Relaxed structures from a DFT study of Fe on Ga's site at the Ga core of the perfect 60° dislocation in GaAs (F-43m)

They can include metastable forms and reference structures, such as a clean host or a free molecule. Learned potentials proposed many of the starting structures, and made any amorphous part.

The defect in the dipole's cell (As288FeGa287, net moment 5 μB), relaxed in r2SCAN:
576
Lattice="18.9511 -19.7375 -0.8986 22.6495 19.7375 0.508 0 0 16.0337" pbc="T T T"
As 24.829 -0.432 -0.232
As 23.017 -3.709 0.01
Ga 18.338 -2.88 -0.003
Ga 25.323 -2.869 0.012
Ga 23.182 -6.172 0.14
As 16.102 -3.753 0.086
As 20.644 -16.86 0.212
Ga 23.025 -16.027 0.208
As 23.19 -13.56 0.237
As 25.607 -10.277 0.23
Ga 20.929 -9.453 0.223
As 20.875 -6.992 0.162
As 27.955 -6.925 0.204
Ga 16.27 -6.193 0.224
As 30.328 -3.446 0.182
Ga 16.116 -16.034 0.275
As 16.276 -13.58 0.33
Ga 25.554 -12.768 0.251
Ga 18.581 -12.74 0.268
As 18.625 -10.285 0.268
Ga 27.952 -9.443 0.269
Ga 30.296 -5.999 0.268
Ga 14.071 -9.478 0.388
As 14.013 -7.056 0.392
Ga 11.645 -3.017 0.419
As 11.138 -0.643 0.387
As 11.787 -10.285 0.513
Ga 32.858 -2.757 0.479
Ga 9.475 -6.369 0.623
As 7.162 -7.05 0.728
As 9.471 -3.987 0.747
As 40.421 -0.436 0.667
As 33.427 -0.329 0.738
Ga 35.873 0.454 0.707
As 36.447 2.874 0.85
Ga 5.168 -2.858 0.878
Ga 1.195 0.442 1.05
Ga 32.145 3.95 1.012
Ga 34.448 7.048 0.962
As 5.707 -0.442 1.075
Ga 8.134 0.329 1.069
As 8.823 2.742 1.139
As 29.915 3.087 1.141
As 32.141 6.346 1.068
As 11.316 6 1.249
Ga 27.564 7.076 1.243
Ga 29.815 10.28 1.167
Ga 11.358 3.448 1.264
Ga 13.652 6.921 1.324
As 13.657 9.443 1.273
As 27.523 9.496 1.259
Ga 16.001 10.27 1.347
Ga 25.331 13.588 1.342
Ga 25.451 3.74 1.412
As 18.406 6.152 1.405
As 25.316 6.186 1.352
Ga 20.712 6.982 1.402
As 20.669 9.444 1.375
Ga 22.973 10.281 1.351
As 23.026 12.737 1.381
As 16.062 12.759 1.352
Ga 18.422 13.557 1.396
As 25.501 16.04 1.421
As 14.447 -0.544 1.545
As 16.254 2.834 1.46
As 23.214 2.86 1.502
Ga 18.556 3.685 1.489
As 18.617 16.022 1.459
Ga 20.992 16.864 1.467
As 21.367 -0.441 1.747
Ga 16.676 0.385 1.666
Ga 23.624 0.42 1.728
As 28.306 -0.347 1.76
As 19.522 -3.716 2.023
Ga 21.797 -2.881 1.984
As 26.605 -3.657 2.059
Ga 14.934 -2.929 2.073
Ga 28.944 -2.763 2.112
Ga 30.345 0.883 2.114
Ga 19.535 -16.023 2.224
Ga 22.041 -12.735 2.242
As 22.094 -10.269 2.229
Ga 24.424 -9.454 2.224
As 17.423 -7.011 2.228
As 24.39 -6.978 2.16
Ga 19.701 -6.17 2.159
Ga 26.716 -6.137 2.184
As 17.197 -16.883 2.262
As 19.711 -13.564 2.264
Ga 15.19 -12.721 2.349
As 29.118 -10.32 2.292
Ga 17.487 -9.456 2.277
As 31.474 -6.889 2.304
As 15.203 -10.289 2.377
Ga 12.872 -6.263 2.414
As 12.75 -3.851 2.402
Ga 10.64 -9.519 2.541
Ga 33.85 -6.121 2.45
As 34.007 -3.633 2.497
As 10.614 -7.121 2.6
Ga 36.444 -2.86 2.567
As 36.953 -0.428 2.688
Ga 39.342 0.422 2.677
Ga 6.074 -6.208 2.756
Ga 8.46 -3.095 2.794
Fe 32.715 0.74 2.78
As 6.158 -3.777 2.857
Ga 35.456 3.815 2.872
As 35.545 6.231 2.949
As 2.268 -0.416 3.047
As 33.171 3.073 3.011
As 9.048 -0.728 3.096
Ga 4.648 0.435 3.078
As 5.205 2.862 3.108
Ga 7.654 3.619 3.138
Ga 30.999 7.112 3.089
As 30.967 9.514 3.147
Ga 28.775 3.896 3.157
As 7.76 6.111 3.161
As 28.722 6.305 3.225
Ga 10.14 6.888 3.232
As 12.668 2.704 3.307
As 24.113 9.455 3.347
Ga 12.487 10.318 3.256
Ga 26.394 10.306 3.279
As 26.425 12.741 3.329
Ga 13.147 0.233 3.427
As 26.608 2.909 3.418
Ga 14.989 3.635 3.421
As 14.879 6.121 3.352
As 21.884 6.159 3.411
Ga 17.207 6.965 3.396
Ga 24.163 7.006 3.36
As 17.179 9.443 3.36
Ga 19.508 10.264 3.379
As 19.57 12.73 3.397
Ga 21.899 13.564 3.395
Ga 24.43 16.889 3.441
As 19.768 2.857 3.518
Ga 22.042 3.703 3.49
As 22.094 16.023 3.46
As 17.901 -0.446 3.718
Ga 20.162 0.41 3.71
Ga 27.058 0.49 3.705
As 24.833 -0.433 3.773
As 23.017 -3.708 4.018
Ga 18.338 -2.879 4.006
Ga 25.323 -2.87 4.019
Ga 23.182 -6.172 4.148
As 16.102 -3.753 4.095
As 20.644 -16.86 4.22
Ga 23.026 -16.026 4.216
As 23.191 -13.559 4.245
As 25.608 -10.275 4.238
Ga 20.93 -9.452 4.231
As 20.876 -6.991 4.171
As 27.958 -6.921 4.212
Ga 16.27 -6.192 4.233
As 30.334 -3.435 4.188
Ga 16.122 -16.031 4.279
As 16.279 -13.578 4.339
Ga 25.555 -12.767 4.26
Ga 18.583 -12.739 4.276
As 18.626 -10.284 4.277
Ga 27.954 -9.441 4.277
Ga 30.299 -5.991 4.276
Ga 14.072 -9.476 4.398
As 14.014 -7.055 4.401
Ga 11.645 -3.017 4.427
As 11.138 -0.642 4.395
As 11.787 -10.281 4.524
Ga 32.869 -2.728 4.491
Ga 9.475 -6.369 4.632
As 7.162 -7.051 4.735
As 40.42 -0.435 4.672
Ga 35.914 0.453 4.713
As 9.471 -3.987 4.755
As 33.503 -0.301 4.764
As 36.458 2.877 4.849
Ga 5.168 -2.858 4.886
Ga 32.138 3.983 5.039
Ga 34.448 7.053 4.977
As 5.708 -0.442 5.083
Ga 8.134 0.329 5.078
Ga 1.194 0.442 5.056
As 8.823 2.742 5.147
As 32.135 6.37 5.076
As 29.905 3.121 5.157
Ga 27.566 7.073 5.247
Ga 29.815 10.279 5.174
Ga 11.358 3.449 5.272
As 11.316 6.001 5.257
Ga 13.652 6.922 5.333
As 13.657 9.444 5.281
As 27.524 9.493 5.266
Ga 25.331 13.589 5.35
Ga 25.452 3.74 5.415
As 18.406 6.152 5.413
As 25.317 6.186 5.359
Ga 20.712 6.982 5.41
As 20.669 9.444 5.383
Ga 16.001 10.272 5.354
Ga 22.974 10.281 5.359
As 23.027 12.738 5.389
As 16.061 12.761 5.359
Ga 18.422 13.559 5.404
As 25.501 16.04 5.429
As 16.254 2.834 5.468
As 23.216 2.86 5.509
Ga 18.556 3.685 5.497
As 18.616 16.024 5.464
Ga 20.992 16.865 5.474
As 14.447 -0.544 5.554
Ga 16.676 0.385 5.674
Ga 23.627 0.421 5.734
As 21.369 -0.44 5.754
As 28.285 -0.356 5.769
As 19.522 -3.716 6.032
Ga 21.797 -2.881 5.992
Ga 30.291 0.9 6.034
As 26.606 -3.656 6.068
Ga 14.933 -2.929 6.081
Ga 28.95 -2.769 6.122
Ga 19.538 -16.021 6.232
As 22.095 -10.268 6.238
Ga 24.425 -9.453 6.232
As 17.423 -7.012 6.237
As 24.39 -6.977 6.168
Ga 19.701 -6.17 6.167
Ga 26.717 -6.137 6.192
As 17.2 -16.881 6.27
As 19.712 -13.563 6.273
Ga 22.042 -12.734 6.25
As 29.119 -10.319 6.3
Ga 17.486 -9.458 6.286
As 31.475 -6.887 6.312
Ga 15.184 -12.726 6.358
As 15.202 -10.292 6.386
Ga 12.872 -6.262 6.423
As 12.75 -3.85 6.41
Ga 33.851 -6.119 6.458
As 34.011 -3.631 6.505
Ga 10.64 -9.517 6.552
As 10.614 -7.119 6.609
Ga 36.448 -2.858 6.575
As 36.975 -0.428 6.702
Ga 39.356 0.424 6.69
Ga 6.074 -6.208 6.764
Ga 8.46 -3.095 6.802
Ga 32.576 0.732 6.812
As 6.157 -3.777 6.865
Ga 35.466 3.794 6.877
As 33.176 3.088 7.001
As 35.543 6.216 6.957
As 9.049 -0.728 7.104
As 2.268 -0.415 7.055
Ga 4.648 0.435 7.085
As 5.205 2.862 7.116
Ga 7.654 3.619 7.146
Ga 30.995 7.121 7.104
Ga 28.761 3.907 7.177
As 7.761 6.111 7.17
As 28.718 6.314 7.238
Ga 10.14 6.889 7.241
As 30.965 9.521 7.158
As 12.668 2.704 7.315
Ga 12.487 10.319 7.264
Ga 26.394 10.305 7.286
As 26.425 12.741 7.337
Ga 13.146 0.233 7.436
As 26.599 2.914 7.429
Ga 14.989 3.635 7.429
As 14.879 6.121 7.361
As 21.884 6.16 7.418
Ga 17.207 6.966 7.404
Ga 24.163 7.006 7.367
As 17.179 9.444 7.367
As 24.113 9.455 7.355
Ga 19.508 10.264 7.387
As 19.57 12.73 7.405
Ga 21.9 13.565 7.402
Ga 24.43 16.889 7.449
As 19.768 2.857 7.526
Ga 22.042 3.703 7.497
As 22.094 16.023 7.468
As 17.902 -0.446 7.725
Ga 20.162 0.41 7.717
Ga 27.053 0.498 7.722
As 24.831 -0.432 7.783
As 23.018 -3.708 8.027
Ga 18.338 -2.88 8.014
Ga 25.323 -2.869 8.027
As 16.102 -3.753 8.103
As 20.646 -16.86 8.228
Ga 23.026 -16.026 8.225
As 25.608 -10.275 8.247
Ga 20.93 -9.452 8.24
As 20.876 -6.991 8.179
As 27.959 -6.921 8.221
Ga 16.27 -6.193 8.241
Ga 23.183 -6.172 8.156
As 30.337 -3.435 8.2
Ga 16.126 -16.034 8.289
As 16.278 -13.58 8.347
As 23.191 -13.559 8.254
Ga 25.555 -12.767 8.268
Ga 18.582 -12.74 8.285
As 18.626 -10.284 8.285
Ga 27.954 -9.441 8.285
Ga 30.3 -5.992 8.285
Ga 14.071 -9.478 8.405
As 14.013 -7.056 8.409
Ga 11.644 -3.016 8.436
As 11.137 -0.641 8.405
As 11.787 -10.285 8.532
Ga 32.874 -2.738 8.506
Ga 9.474 -6.368 8.641
As 7.162 -7.048 8.745
As 40.429 -0.437 8.684
Ga 35.915 0.448 8.716
As 9.47 -3.986 8.764
As 33.505 -0.319 8.767
Ga 5.168 -2.858 8.895
As 36.463 2.87 8.86
Ga 32.137 3.974 9.035
Ga 34.446 7.047 8.982
As 5.707 -0.441 9.092
Ga 8.134 0.329 9.086
Ga 1.199 0.442 9.067
As 32.133 6.362 9.083
As 8.822 2.742 9.156
As 29.902 3.115 9.164
Ga 29.814 10.282 9.185
Ga 11.358 3.449 9.281
As 11.316 6.001 9.266
Ga 13.652 6.922 9.341
Ga 27.561 7.079 9.258
As 13.657 9.444 9.289
As 27.522 9.498 9.276
Ga 25.446 3.742 9.427
As 18.407 6.152 9.421
As 25.314 6.188 9.369
Ga 20.713 6.982 9.418
As 20.669 9.444 9.392
Ga 16.002 10.271 9.362
Ga 22.974 10.281 9.367
As 23.026 12.738 9.397
As 16.063 12.761 9.366
Ga 18.423 13.558 9.412
Ga 25.331 13.588 9.358
As 25.5 16.041 9.438
As 16.254 2.834 9.477
As 23.211 2.86 9.518
Ga 18.557 3.685 9.505
As 18.619 16.023 9.473
Ga 20.994 16.864 9.483
As 14.447 -0.544 9.562
Ga 16.677 0.385 9.682
Ga 23.623 0.421 9.743
As 21.367 -0.441 9.763
As 28.277 -0.357 9.783
As 19.521 -3.717 10.04
Ga 21.797 -2.882 10
As 26.605 -3.657 10.076
Ga 14.933 -2.929 10.089
Ga 28.95 -2.771 10.132
Ga 30.267 0.908 10.083
Ga 19.539 -16.022 10.241
As 22.095 -10.268 10.246
Ga 24.425 -9.454 10.241
As 17.422 -7.013 10.245
As 24.39 -6.977 10.177
Ga 19.7 -6.171 10.175
Ga 26.717 -6.137 10.2
As 17.203 -16.883 10.279
As 19.712 -13.564 10.281
Ga 22.042 -12.734 10.259
As 29.119 -10.32 10.309
Ga 17.485 -9.459 10.294
As 31.476 -6.889 10.32
Ga 15.183 -12.728 10.365
As 15.201 -10.294 10.394
Ga 12.871 -6.263 10.431
As 12.75 -3.85 10.419
Ga 33.853 -6.125 10.467
As 34.014 -3.64 10.515
Ga 10.64 -9.519 10.559
As 10.614 -7.121 10.617
Ga 36.45 -2.863 10.585
As 36.973 -0.433 10.706
Ga 39.354 0.422 10.696
Ga 6.074 -6.208 10.774
Ga 8.459 -3.095 10.811
Ga 32.567 0.733 10.807
As 6.157 -3.777 10.874
Ga 35.463 3.791 10.884
As 33.172 3.086 11.005
As 35.541 6.213 10.964
As 9.048 -0.728 11.113
As 2.267 -0.415 11.067
Ga 4.647 0.435 11.096
As 5.204 2.863 11.126
Ga 30.996 7.117 11.11
Ga 7.653 3.619 11.155
Ga 28.759 3.909 11.184
As 7.76 6.111 11.178
As 28.717 6.316 11.245
Ga 10.14 6.888 11.249
As 30.966 9.518 11.166
As 12.669 2.704 11.324
Ga 12.487 10.317 11.272
Ga 26.393 10.307 11.297
As 26.425 12.742 11.346
Ga 13.147 0.233 11.444
As 26.598 2.914 11.438
Ga 14.989 3.635 11.438
As 14.879 6.121 11.369
As 21.884 6.16 11.428
Ga 17.207 6.965 11.412
Ga 24.162 7.007 11.378
As 17.18 9.443 11.375
As 24.113 9.456 11.365
Ga 19.509 10.264 11.396
As 19.57 12.731 11.414
Ga 21.899 13.565 11.412
As 19.767 2.857 11.535
Ga 22.041 3.703 11.508
As 22.093 16.023 11.478
Ga 24.43 16.889 11.458
As 17.901 -0.446 11.734
Ga 20.161 0.41 11.726
Ga 27.043 0.497 11.734
As 24.824 -0.434 11.792
As 23.017 -3.709 12.035
Ga 18.338 -2.88 12.022
Ga 25.322 -2.87 12.036
As 16.102 -3.754 12.111
As 20.643 -16.86 12.239
Ga 23.025 -16.027 12.234
Ga 20.929 -9.453 12.248
As 20.875 -6.992 12.188
As 27.958 -6.922 12.229
Ga 16.269 -6.194 12.249
Ga 23.182 -6.172 12.165
As 30.336 -3.438 12.208
Ga 16.125 -16.035 12.296
As 23.19 -13.559 12.262
Ga 25.555 -12.767 12.277
Ga 18.582 -12.74 12.293
As 18.625 -10.285 12.293
As 25.608 -10.276 12.255
Ga 27.954 -9.442 12.294
Ga 30.299 -5.995 12.293
As 16.278 -13.58 12.354
Ga 14.071 -9.478 12.413
As 14.013 -7.057 12.417
Ga 11.644 -3.017 12.444
As 11.138 -0.642 12.413
As 11.786 -10.287 12.539
Ga 32.874 -2.746 12.512
Ga 9.474 -6.368 12.649
As 40.418 -0.435 12.697
Ga 35.915 0.445 12.72
As 7.162 -7.051 12.754
As 9.47 -3.986 12.772
As 33.509 -0.327 12.753
Ga 5.168 -2.858 12.904
As 36.464 2.868 12.866
Ga 32.135 3.97 13.04
Ga 34.446 7.046 12.989
As 5.708 -0.441 13.101
Ga 8.134 0.329 13.095
Ga 1.193 0.442 13.078
As 32.133 6.359 13.091
As 8.822 2.742 13.164
As 29.897 3.12 13.173
Ga 29.816 10.278 13.195
Ga 11.358 3.448 13.289
As 11.316 6 13.274
Ga 13.652 6.921 13.349
Ga 27.563 7.077 13.269
As 13.657 9.442 13.297
As 27.523 9.496 13.285
Ga 25.448 3.742 13.439
As 18.406 6.152 13.43
As 25.315 6.187 13.378
Ga 20.712 6.982 13.427
As 20.669 9.444 13.4
Ga 16.002 10.268 13.371
Ga 22.973 10.281 13.377
As 23.026 12.738 13.406
As 16.063 12.756 13.375
Ga 18.422 13.558 13.422
Ga 25.33 13.589 13.367
As 25.501 16.04 13.447
As 16.254 2.834 13.485
As 23.213 2.86 13.527
Ga 18.556 3.686 13.514
As 18.616 16.023 13.486
Ga 20.992 16.865 13.493
As 14.447 -0.544 13.57
Ga 16.676 0.385 13.691
As 21.367 -0.441 13.772
As 28.272 -0.36 13.791
Ga 23.623 0.421 13.755
As 19.521 -3.717 14.049
Ga 21.797 -2.882 14.009
As 26.604 -3.658 14.085
Ga 14.934 -2.929 14.098
Ga 28.947 -2.773 14.139
Ga 30.262 0.907 14.075
Ga 24.424 -9.454 14.249
As 24.389 -6.978 14.185
Ga 19.7 -6.171 14.184
Ga 26.716 -6.138 14.209
As 17.195 -16.882 14.291
Ga 19.534 -16.023 14.252
As 19.71 -13.564 14.29
Ga 22.041 -12.735 14.267
As 22.094 -10.269 14.254
As 29.118 -10.321 14.317
Ga 17.485 -9.459 14.302
As 17.422 -7.013 14.253
As 31.474 -6.892 14.329
Ga 15.183 -12.728 14.373
As 15.201 -10.294 14.402
Ga 12.871 -6.263 14.439
As 12.75 -3.851 14.427
Ga 33.852 -6.13 14.474
As 34.01 -3.647 14.522
Ga 10.64 -9.518 14.566
As 10.614 -7.121 14.625
Ga 36.442 -2.862 14.597
As 36.949 -0.427 14.726
Ga 39.34 0.424 14.711
Ga 6.074 -6.208 14.782
Ga 8.46 -3.095 14.819
Ga 32.565 0.726 14.783
As 6.157 -3.777 14.882
Ga 35.465 3.791 14.889
As 33.177 3.077 15.006
As 35.542 6.213 14.971
As 9.048 -0.728 15.122
As 2.268 -0.416 15.074
Ga 4.648 0.435 15.103
As 5.205 2.862 15.134
Ga 31.001 7.11 15.122
Ga 7.653 3.619 15.163
Ga 28.765 3.906 15.204
As 7.76 6.111 15.187
As 30.968 9.513 15.176
As 12.668 2.704 15.332
As 28.72 6.313 15.256
Ga 10.139 6.887 15.257
Ga 12.487 10.315 15.28
Ga 26.394 10.306 15.305
As 26.602 2.912 15.447
Ga 14.989 3.635 15.446
As 14.879 6.121 15.378
As 21.884 6.16 15.436
Ga 17.207 6.965 15.421
Ga 24.163 7.006 15.387
As 17.179 9.443 15.385
As 24.113 9.456 15.373
Ga 19.508 10.263 15.405
As 19.57 12.73 15.423
As 26.425 12.741 15.354
Ga 21.899 13.564 15.42
Ga 13.147 0.233 15.453
As 19.768 2.858 15.544
Ga 22.042 3.703 15.517
As 22.094 16.022 15.486
Ga 24.43 16.889 15.467
As 17.901 -0.446 15.743
Ga 20.161 0.41 15.735
Ga 27.053 0.495 15.751
